## clean GaAs(110) slab, surface As atom (bonded to 3 Ga, and to Hf of the adsorbate; 0.2 Å below the adsorbate-free surface's top heavy atom; one of 2 alike) beside intact adsorbed HfCl4, areal coverage of 0.74 per square nanometer
r2SCAN+rVV10 results
d(As–Ga): 2.44 Å
As–Hf(ads) bond length: 2.96 Å